Calculated properties

[r2SCAN+rVV10] tetragonal Cs2MgGeTe4 (space group I-42m, tetragonal): atomic volume = 37.6 Å^3/atom
[r2SCAN] Cr2RhB2 (space group Immm): ε1 at 633 nm = 17, absorptive part ε2 of the complex permittivity for 633 nm light = 24